{"formula": "Sr2Mg4Bi3Sb", "sg": "Amm2", "xc": "PET-OMAD-S (machine-learned potential)", "formation enthalpy [eV per atom]": -0.6}